When Cu2In2SiS6 [Cc] is calculated with phonons at Γ and the response to a field (r2SCAN), the static dielectric constant used in AMSET is 12.0 and the effective polar-mode energy E_po is 22 meV. When LiMnTiO4 [C2/c] is calculated with HSE, the calculated minimum direct energy gap is 2.82 eV. When tetragonal Ag2BeSnTe4 [I-4, #82] (temperature: 300) is calculated with Boltzmann equation in r2SCAN+rVV10, the r²SCAN+rVV10 κ_l,avg at T = 300 K is 1.58 W/m·K, the worst-direction phonon thermal conductivity k_ph at 300 K (Boltzmann transport, r2SCAN) is 1.49 W/m·K, the κ_L anisotropy (max/min) at 300 K from the r²SCAN phonon BTE is 1.08, the mean ratio of phonon line width to phonon frequency at 300 K (DFT-BTE, r2SCAN) is 3.02 % and the Wigner coherence term as a fraction of the total lattice thermal conductivity at 300 K (r2SCAN, Boltzmann transport) is 4.80 %. When orthorhombic AlGeO5Y [Pbam, #55] (temperature: 300) is calculated with Boltzmann equation in the hybrid HSE06, the direction-averaged lattice thermal conductivity κ_lat at 300 K from the HSE06 phonon BTE is 10.09 W/m·K, the κ_L along the lowest-κ direction at 300 K (HSE06, BTE) is 8.38 W/m·K, the HSE06 Boltzmann-transport lattice thermal conductivity anisotropy (highest/lowest direction) at 300 K is 1.36, the mean relative phonon linewidth at 300 K (BTE, HSE06) is 1.34 % and the wave-like tunneling fraction of κ_L at 300 K from the Boltzmann transport equation with HSE06 is 6.43 %. We ran r2SCAN+rVV10 on orthorhombic AlAs2K2Li [Ibam, #72] and found that its magnetic moment per atom is 0.0 μ_B/atom. When monoclinic Ag2HgSSe3Si (010) [Cm, #8] is calculated with r²SCAN, the surface formation energy is 0.3 J/m^2. We ran B3LYP on Cd4TeSe3 [Pmm2] and found that its optical dielectric constant is 6.74, its lowest optical phonon frequency ω_opt(Γ) is 39 cm-1 and its highest optical phonon frequency for q → 0 including the nonanalytic term is 189 cm-1. We ran r²SCAN on hexagonal As2PtTh2 [P6_3/mmc, #194] and found that its spectral bandwidth of optical hyperbolicity is 0.00 eV, its CIELAB chroma is 3, its L* value is 68, its CIELAB a* is 2, its CIE 1976 colour parameter b* is 3 and its minimum plasma energy over polarizations is 1.85 eV. When tetragonal HfLiNO [P4/mmm, #123] is calculated with r²SCAN, the calculated minimum direct energy gap is 0.21 eV. We ran SCAN on monoclinic AlC3NSi3 [Pm, #6] and found that its D_calc is 3.24 g/cm^3. We ran Boltzmann equation in r2SCAN on triclinic Bi3O12SbW2 [P1, #1] and found that its Wigner coherence term as a fraction of the total lattice thermal conductivity at 300 K (r2SCAN, Boltzmann transport) is 46.06 %, its κ_L anisotropy (max/min) at 300 K from the r²SCAN phonon BTE is 1.70, its worst-direction phonon thermal conductivity k_ph at 300 K (Boltzmann transport, r2SCAN) is 0.97 W/m·K, its mean ratio of phonon line width to phonon frequency at 300 K (DFT-BTE, r2SCAN) is 7.00 % and its κ_l,avg (300 K, phonon BTE, r2SCAN) is 1.38 W/m·K. We ran a model fitted to full electron-phonon transport (PBEsol, on bands fitted to HSE06's, with spin-orbit coupling) on tetragonal AgAl3As2Te2 [P-4m2, #115] and found that its peak directionally averaged thermoelectric power factor for electrons, predicted by a model fit to full matrix elements is 15 μW/(cm K²).